1. Ti5ZnGa2 (space group C2/m), Al substitutional on Zn, 1 of 4 replaced: GGA-PBEsol substitution energy -0.62 eV
2. Li2HgSnTe4 (space group I-42m), Pb substitutional on Sn, 1 of 4 replaced: LDA (remark: doubtful: it includes the strain energy of another functional's geometry) substitution energy 0.59 eV